formula	system	theory	remark	O 1s BE shift (initial state only) vs. mean O BE of the defect-free film [eV]	O 1s BE shift (initial state only, same atom, defective minus pristine) [eV]
low-density non-crystalline InGaZnO4 (mass density 4.75 g/cm³)	O atom (bonded to 2 In and 1 Ga; 2.93 Å from the defect) at interstitial H (charge +1; as a hydroxyl; nearest metals In at 2.5 Å, In at 2.6 Å, In at 2.7 Å, Zn at 2.9 Å and Ga at 3.2 Å)	r²SCAN	not checked against measurements; a learned potential made the glass; without the cell's charged background, about 0.2 eV higher per unit of positive charge; with the core hole its sign may differ	-0.02	0.16